According to MVS, BaCrF6 (space group R-3m) (+1% biaxial strain in the (0001) plane, other dimensions held) has a calculated energy gap of 0.00 eV.
At the DFT (r2SCAN) level, InB2N2P (space group I-4m2) shows a GH of 114.9 GPa, an E_Hill of 287.1 GPa, an elastic stiffness constant C11 of 378.9 GPa, an elastic stiffness constant C12 of 40.69 GPa and an elastic stiffness constant C13 of 124.7 GPa.
According to r2SCAN+rVV10+SOC, ZrPbPtS6 (space group P3m1) has an average volume per atom of 21.8 A^3/atom.
At the r2SCAN+D3(BJ)-ATM level, ScInNb2S8 (space group No. 3) (remark: doubtful) shows a mean electronic dielectric constant ε∞ of 13.59 and a directionally averaged long-wavelength refractive index of 3.686.